Calculated properties

We ran detailed balance with unit sticking on rev-vdW-DF2 on MoO3 adsorbed on the Mo(110) surface (remark: this method missed its lab check on binding energies; some starts fell apart, so it may be short-lived) and found that its log10 k_des (s⁻¹) at 200 °C is -47.3, its log10 k_des (s⁻¹) at 300 °C is -35.9 and its log10 k_des (s⁻¹) at 400 °C is -28.0.
We ran detailed balance with unit sticking on optB88-vdW//rev-vdW-DF2 on atomic Cl adsorbed on N-terminated ε-TaN(10-11) (remark: the same calculation in rev-vdW-DF2 missed its lab check on binding energies) and found that its log10 k_des (s⁻¹) at 200 °C is -36.2, its log10 k_des (s⁻¹) at 300 °C is -27.4 and its log10 k_des (s⁻¹) at 400 °C is -21.2.
We ran detailed balance with unit sticking on r2SCAN+rVV10//rev-vdW-DF2 on SiBr2I2 adsorbed on Si-terminated tetragonal WSi2(112) (remark: the same calculation in rev-vdW-DF2 missed its lab check on binding energies; an adsorbate has partly split; a pose with a barely broken bond is lower; some starts fell apart, so it may be short-lived) and found that its log10 k_des (s⁻¹) at 200 °C is 5.6, its log10 k_des (s⁻¹) at 300 °C is 7.4 and its log10 k_des (s⁻¹) at 400 °C is 8.7.
When CH2CHOH adsorbed on the W(110) surface is calculated with detailed balance with unit sticking on optB88-vdW//rev-vdW-DF2 (remark: the same calculation in rev-vdW-DF2 missed its lab check on binding energies), the log10 k_des (s⁻¹) at 200 °C is -1.8, the log10 k_des (s⁻¹) at 300 °C is 1.7 and the log10 k_des (s⁻¹) at 400 °C is 4.1.
We ran detailed balance with unit sticking on optB88-vdW//rev-vdW-DF2 on cyclo[CH2CH2CH2CHCH] adsorbed on Ni/Si-terminated NiSi(111) (remark: the same calculation in rev-vdW-DF2 missed its lab check on binding energies) and found that its log10 k_des (s⁻¹) at 200 °C is 0.3, its log10 k_des (s⁻¹) at 300 °C is 3.4 and its log10 k_des (s⁻¹) at 400 °C is 5.5.
We ran detailed balance with unit sticking on optB88-vdW//rev-vdW-DF2 on Al(CH3CH(CH2)CH3)2(CH2CHCH2) adsorbed on Al/Co-terminated CoAl(110) (remark: the same calculation in rev-vdW-DF2 missed its lab check on binding energies; a bond is so stretched that an adsorbate may be little more than its pieces; the program warned about an electronic state; some starts fell apart, so it may be short-lived) and found that its log10 k_des (s⁻¹) at 200 °C is -13.2, its log10 k_des (s⁻¹) at 300 °C is -7.5 and its log10 k_des (s⁻¹) at 400 °C is -3.6.
When Ru(Me-amd)2(CO)2 adsorbed on Ru/Si-terminated CsCl-type RuSi(110) (Me-amd: N,N'-dimethylacetamidinate) is calculated with detailed balance with unit sticking on optB88-vdW//rev-vdW-DF2 (remark: the same calculation in rev-vdW-DF2 missed its lab check on binding energies), the log10 k_des (s⁻¹) at 200 °C is 8.1, the log10 k_des (s⁻¹) at 300 °C is 10.1 and the log10 k_des (s⁻¹) at 400 °C is 11.5.
When Si2H6 adsorbed on Si-terminated HfSi(210) (axes b < c < a) is calculated with detailed balance with unit sticking on r2SCAN+rVV10//rev-vdW-DF2 (remark: the same calculation in rev-vdW-DF2 missed its lab check on binding energies), the log10 k_des (s⁻¹) at 200 °C is -1.1, the log10 k_des (s⁻¹) at 300 °C is 2.1 and the log10 k_des (s⁻¹) at 400 °C is 4.4.
When RuO4 adsorbed on Ru(0001) is calculated with detailed balance with unit sticking on optB88-vdW//rev-vdW-DF2 (remark: the same calculation in rev-vdW-DF2 missed its lab check on binding energies; some starts fell apart, so it may be short-lived), the log10 k_des (s⁻¹) at 200 °C is -33.4, the log10 k_des (s⁻¹) at 300 °C is -24.8 and the log10 k_des (s⁻¹) at 400 °C is -18.8.
When O2 on the Al/Rh-terminated (110) surface of RhAl is calculated with detailed balance with unit sticking on rev-vdW-DF2 (remark: this method missed its lab check on binding energies; some starts fell apart, so it may be short-lived), the log10 k_des (s⁻¹) at 200 °C is 0.8, the log10 k_des (s⁻¹) at 300 °C is 3.5 and the log10 k_des (s⁻¹) at 400 °C is 5.4.
When cyclo[CH2CH2CH2CH2CH2]* on Al/Ni-terminated NiAl(110) is calculated with detailed balance with unit sticking on r2SCAN+rVV10//rev-vdW-DF2 (remark: the same calculation in rev-vdW-DF2 missed its lab check on binding energies), the log10 k_des (s⁻¹) at 200 °C is 11.5, the log10 k_des (s⁻¹) at 300 °C is 12.1 and the log10 k_des (s⁻¹) at 400 °C is 12.5.
When Br2(ads) on Si-terminated MoSi2(112), tetragonal phase is calculated with detailed balance with unit sticking on rev-vdW-DF2 (remark: this method missed its lab check on binding energies), the log10 k_des (s⁻¹) at 200 °C is 0.4, the log10 k_des (s⁻¹) at 300 °C is 2.9 and the log10 k_des (s⁻¹) at 400 °C is 4.7.
When BH3 adsorbed on the Rh(111) surface is calculated with detailed balance with unit sticking on rev-vdW-DF2 (remark: this method missed its lab check on binding energies), the log10 k_des (s⁻¹) at 200 °C is -12.1, the log10 k_des (s⁻¹) at 300 °C is -7.1 and the log10 k_des (s⁻¹) at 400 °C is -3.6.
We ran detailed balance with unit sticking on rev-vdW-DF2 on CH3NH2 adsorbed on the Ir(111) surface (remark: this method missed its lab check on binding energies) and found that its log10 k_des (s⁻¹) at 200 °C is 1.7, its log10 k_des (s⁻¹) at 300 °C is 4.3 and its log10 k_des (s⁻¹) at 400 °C is 6.1.
We ran detailed balance with unit sticking on r2SCAN+rVV10//rev-vdW-DF2 on Ru(dmbd)(CO)3 adsorbed on Al-terminated RuAl(100) (dmbd: 2,3-dimethylbutadiene) (remark: the same calculation in rev-vdW-DF2 missed its lab check on binding energies) and found that its log10 k_des (s⁻¹) at 200 °C is 6.8, its log10 k_des (s⁻¹) at 300 °C is 9.0 and its log10 k_des (s⁻¹) at 400 °C is 10.6.
We ran detailed balance with unit sticking on optB88-vdW//rev-vdW-DF2 on AlI3 on the Al/Sc-terminated (111) surface of Al3Sc (remark: the same calculation in rev-vdW-DF2 missed its lab check on binding energies) and found that its log10 k_des (s⁻¹) at 200 °C is -9.6, its log10 k_des (s⁻¹) at 300 °C is -5.0 and its log10 k_des (s⁻¹) at 400 °C is -1.9.